{"compound": "BiGaZn", "space_group": "F-43m, cubic", "system": "(110) facet, 13.9 Å thick layer", "method": "DFT-PBEsol", "calculated E_g [eV]": 0.0}
{"compound": "InCuRhNb", "space_group": "F-43m, cubic", "method": "HISS", "calculated E_g [eV]": 0.3}
{"compound": "La2LuScO6", "space_group": "P-6m2", "method": "DFT-HSE06", "calculated E_g [eV]": 4.9}
{"compound": "In2AgNi2", "system": "(11-20) slab, thickness ≈ 9 Å, Au substituted for the outermost Ag", "method": "BEEF-vdW", "calculated E_g [eV]": 0.0}
{"compound": "Al5Zn", "space_group": "P2/m, monoclinic", "method": "r²SCAN+D3(BJ)-ATM", "calculated E_g [eV]": 0.0}
{"compound": "GaV3C", "space_group": "Cmcm, orthorhombic", "system": "(110) facet, 8.5 Å thick layer", "method": "HSE12", "calculated E_g [eV]": 0.0}
{"compound": "ScRhCu2", "space_group": "I4/mmm", "method": "DFT-PBEsol", "calculated E_g [eV]": 0.0}
{"compound": "Sc5NO5", "space_group": "C2/m, monoclinic", "system": "(100) facet, 4.7 Å thick layer", "method": "DFT-PBEsol", "calculated E_g [eV]": 0.0}
{"compound": "FeRu2V5", "space_group": "I4/mmm, tetragonal", "system": "(100) facet, 8.3 Å thick layer", "method": "DFT-PBEsol", "calculated E_g [eV]": 0.0}
{"compound": "PbAt2", "space_group": "R-3m, rhombohedral", "system": "nanosheet, 1L", "method": "LDA (VWN)", "calculated E_g [eV]": 1.9}
{"compound": "SnAu2Pd3As2", "space_group": "Cm, monoclinic", "method": "DFT-HSE06", "calculated E_g [eV]": 0.0}
{"compound": "CoLa", "space_group": "P21/m, monoclinic", "method": "HSEsol", "calculated E_g [eV]": 0.0}
{"compound": "VZrGe", "space_group": "I4/mmm, tetragonal", "system": "(001) facet, 21.6 Å thick layer", "method": "r²SCAN+rVV10", "calculated E_g [eV]": 0.0}
{"compound": "HfGaAl2", "space_group": "Fmmm", "method": "DFT-r2SCAN", "calculated E_g [eV]": 0.0}
{"compound": "Hg3ZrSe2Br6", "space_group": "P21/c", "system": "(001) surface, 13.5 Å film", "method": "DFT-r2SCAN", "calculated E_g [eV]": 1.9}
{"compound": "NaKRbSb", "space_group": "P-3m1, trigonal", "system": "(10-10) facet, 4.9 Å thick layer", "method": "HISS", "calculated E_g [eV]": 0.7}
{"compound": "Au2RhY", "space_group": "I-4m2, tetragonal", "system": "(100) facet, 12.5 Å thick layer", "method": "DFT-HSE06", "calculated E_g [eV]": 0.0}
{"compound": "Ga4InP4As", "space_group": "R3m, rhombohedral", "system": "(11-20) facet, 5.9 Å thick layer", "method": "DFT-HSE06", "calculated E_g [eV]": 1.1}
{"compound": "Sn3Ge2Se10", "space_group": "C2/m", "system": "sheet, 1 layer", "method": "PBEsol+D3(BJ)", "calculated E_g [eV]": 0.3}
{"compound": "La3RhIn3Sn2", "space_group": "P-62m", "system": "(10-10) surface, 19.9 Å film", "method": "rev-vdW-DF2", "calculated E_g [eV]": 0.0}
{"compound": "Ga3InSbAs3", "space_group": "Pmm2, orthorhombic", "method": "DFT-HSE06", "calculated E_g [eV]": 0.6}
{"compound": "ordered In0.5Ga0.5As", "system": "(110) slab, thickness ≈ 8 Å, P substituted for the outermost As", "method": "MS0", "calculated E_g [eV]": 1.4}
{"compound": "Sn4HfS9Se", "space_group": "Cm, monoclinic", "system": "nanosheet, 1L", "method": "HSE06+D3(BJ)", "calculated E_g [eV]": 1.4}
{"compound": "InGa3P3Sb", "space_group": "P3m1", "system": "(11-20) surface, 6.0 Å film", "method": "DFT-HSE06", "calculated E_g [eV]": 1.3}
{"compound": "Ga3Co4V", "space_group": "I4/mmm, tetragonal", "system": "(100) facet, 8.0 Å thick layer", "method": "DFT-r2SCAN", "remark": "doubtful", "calculated E_g [eV]": 0.0}
{"compound": "SnGe4S2Te3", "space_group": "R3m, rhombohedral", "system": "(11-20) facet, 4.1 Å thick layer", "method": "DFT-HSE06", "calculated E_g [eV]": 1.5}
{"compound": "Ni6Y2B", "system": "(111) slab, roughly 9 angstroms thick, using the ordered phase's crystallographic axes", "method": "DFT-r2SCAN", "calculated E_g [eV]": 0.0}
{"compound": "Sr2Na4Se3S", "space_group": "Cm", "method": "BEEF-vdW", "calculated E_g [eV]": 2.5}
{"compound": "HgSn3SbP", "space_group": "P21/m", "system": "(010) surface, 4.0 Å film", "method": "DFT-HSE06", "calculated E_g [eV]": 0.3}
{"compound": "Au2NbZr5", "space_group": "P-4m2, tetragonal", "method": "revTPSS", "calculated E_g [eV]": 0.0}
{"compound": "HfO2", "space_group": "Pca21, orthorhombic", "system": "(110) facet, 10.9 Å thick layer", "method": "DFT (LDA)", "calculated E_g [eV]": 3.8, "experimental value": "bulk HfO2 (amorphous): band gap = 5.7 eV (electron energy loss spectroscopy)"}
{"compound": "Ti2MoPd", "space_group": "Fm-3m", "method": "HSE12s", "calculated E_g [eV]": 0.0}